{"compound": "BaIn2Ga2", "space_group": "I4/mmm", "system": "+2.4% biaxial strain in the (110) plane", "method": "hybrid DFT (HSE06)", "mean atomic volume [Å3/atom]": 27.0}
{"compound": "RuO2", "space_group": "Pnnm", "system": "on the lattice of RuN2", "method": "DFT (PBEsol)", "average DOS within approximately ±0.4 eV of the Fermi level [states/eV per atom]": 0.607, "highest zone-center phonon frequency of the computed cell [cm⁻¹]": 835.7}
{"compound": "Li₂CuBi", "space_group": "Cmcm", "method": "PET-MAD-S 1.6 (machine-learned potential)", "bulk modulus B0 [GPa]": 30}
{"compound": "VAu2", "space_group": "I4/mmm", "method": "hybrid DFT (HSE06)", "remark": "not the ground state; without LO-TO splitting", "top zone-centre optical mode [cm⁻¹]": 206}
{"compound": "BaCdBO₃F", "space_group": "P-6", "method": "SevenNet-l3i5 (machine-learned potential)", "formation enthalpy [eV/atom]": -2.46}
{"compound": "ditungsten nitride (W₂N)", "space_group": "P6₃/mmc", "method": "DFT (r2SCAN)", "phonon-limited basal-plane resistivity at 300 K [μΩ·cm]": 23.98, "e-ph resistivity at 300 K (I ∥ c) [μΩ·cm]": 20.95, "λ": 0.618, "electronic mean free path at T = 300 K [nm]": 4.033, "measured": "W2N (β, Fm-3m): resistivity = 71 μΩ cm (298 K)"}
{"compound": "CdMnS2", "space_group": "Pmm2", "method": "DFT (PBEsol)", "remark": "not the ground state", "formation enthalpy [eV/atom]": -0.52}
{"compound": "MgZn₂WN₄", "space_group": "I-42m", "method": "DFT (r2SCAN)", "computed smallest direct gap [eV]": 2.672}